compound, symmetry, theory, result
Ra2CeAg5S6 (radium cerium silver sulfide), C2/m, r²SCAN, Ce-projected spin moment magnitude from a calculation with spin-orbit coupling 1.00 Bohr magnetons
MnScIrO6, P-31c, r2SCAN+U, Mn-projected spin moment magnitude from a calculation with spin-orbit coupling 2.94 Bohr magnetons; Ir-projected spin moment magnitude from a calculation with spin-orbit coupling 0.70 Bohr magnetons; O-projected spin moment magnitude from a calculation with spin-orbit coupling 0.17 Bohr magnetons; net μ_spin (SOC) 1.30 μB per formula unit
Cs3La2NpSe6 (cesium lanthanum neptunium selenide), C2/m, r2SCAN+rVV10, Np-projected spin moment magnitude from a calculation with spin-orbit coupling 3.61 Bohr magnetons
Li3AgPu2Se6 (lithium silver plutonium selenide), C2/m, r²SCAN, Pu-projected spin moment magnitude from a calculation with spin-orbit coupling 4.03 Bohr magnetons
HfTi2Sn intermetallic, Cmcm, r²SCAN, Ti-projected spin moment magnitude from a calculation with spin-orbit coupling 0.72 Bohr magnetons
Tl3LaPu2Se6, C2/m, r2SCAN+rVV10, Pu-projected spin moment magnitude from a calculation with spin-orbit coupling 4.65 Bohr magnetons
Pb2MgPuO8 (lead magnesium plutonium oxide), Cmmm, r²SCAN, Pu-projected spin moment magnitude from a calculation with spin-orbit coupling 1.84 Bohr magnetons
TlIn2TiBr6 (thallium indium titanium bromide), P-1, r2SCAN+U+rVV10, Ti-projected spin moment magnitude from a calculation with spin-orbit coupling 0.88 Bohr magnetons; net μ_spin (SOC) 1.00 μB per formula unit
Rb3Ca2NpO6 (rubidium calcium neptunium oxide), C2/m, r²SCAN, Np-projected spin moment magnitude from a calculation with spin-orbit coupling 1.70 Bohr magnetons; net μ_spin (SOC) 1.87 μB per formula unit
Na2PuBr5 (sodium plutonium bromide), Cmcm, r2SCAN+U, Pu-projected spin moment magnitude from a calculation with spin-orbit coupling 4.62 Bohr magnetons; net μ_spin (SOC) 4.86 μB per formula unit
Ni2Pt3Ge (nickel platinum germanide), Cmmm, r²SCAN, Pt-projected spin moment magnitude from a calculation with spin-orbit coupling 0.14 Bohr magnetons
AcScNpO6, P-31c, r2SCAN+U, Np-projected spin moment magnitude from a calculation with spin-orbit coupling 0.97 Bohr magnetons; net μ_spin (SOC) 0.94 μB per formula unit
PuOF2, C2/c, r2SCAN+U, Pu-projected spin moment magnitude from a calculation with spin-orbit coupling 3.41 Bohr magnetons; net μ_spin (SOC) 3.85 μB per formula unit
UPt5, F-43m, r²SCAN, U-projected spin moment magnitude from a calculation with spin-orbit coupling 1.43 Bohr magnetons
ZrNiPtZn intermetallic, I-4m2, r²SCAN, Ni-projected spin moment magnitude from a calculation with spin-orbit coupling 0.32 Bohr magnetons
PbFeCr2F8 (lead iron chromium fluoride), P-1, r2SCAN+U, Fe-projected spin moment magnitude from a calculation with spin-orbit coupling 3.48 Bohr magnetons; Cr-projected spin moment magnitude from a calculation with spin-orbit coupling 3.05 Bohr magnetons; net μ_spin (SOC) 4.00 μB per formula unit
La3FeAu intermetallic, C2/m, r²SCAN, La-projected spin moment magnitude from a calculation with spin-orbit coupling 0.17 Bohr magnetons; Fe-projected spin moment magnitude from a calculation with spin-orbit coupling 2.51 Bohr magnetons
AcPuSe2, R-3m, r2SCAN+rVV10, Pu-projected spin moment magnitude from a calculation with spin-orbit coupling 4.98 Bohr magnetons; net μ_spin (SOC) 5.56 μB per formula unit
EuCm3V4O16, C222, r²SCAN, Eu-projected spin moment magnitude from a calculation with spin-orbit coupling 5.99 Bohr magnetons; magnitude of the Cm spin magnetic moment with spin-orbit coupling 6.22 Bohr magnetons; net μ_spin (SOC) 12.85 μB per formula unit
TaFe2Ir intermetallic, P4/mmm, r²SCAN, Fe-projected spin moment magnitude from a calculation with spin-orbit coupling 2.36 Bohr magnetons
Fe2IrSi (iron iridium silicide), Immm, r²SCAN, Fe-projected spin moment magnitude from a calculation with spin-orbit coupling 2.79 Bohr magnetons; Ir-projected spin moment magnitude from a calculation with spin-orbit coupling 0.24 Bohr magnetons; net μ_spin (SOC) 5.52 μB per formula unit
Ca2AgOsO6 (calcium silver osmium oxide), R3, r²SCAN, Os-projected spin moment magnitude from a calculation with spin-orbit coupling 0.43 Bohr magnetons; net μ_spin (SOC) 0.92 μB per formula unit
ThIr3B2 (thorium iridium boride), P6/mmm, r²SCAN, Th-projected spin moment magnitude from a calculation with spin-orbit coupling 0.14 Bohr magnetons
V6FePt, Pm-3, r²SCAN, Fe-projected spin moment magnitude from a calculation with spin-orbit coupling 2.04 Bohr magnetons